First-principles data

orthorhombic CdMg5Te2SSe3 (Pmm2, No. 25) was studied in revTPSS (remark: doubtful: it includes the strain energy of another functional's geometry), where its Mg5CdS3Se3–Mg5CdTe3Se3 mixing energy (Pmm2 endmembers as reference) equals 14.41 meV per atom.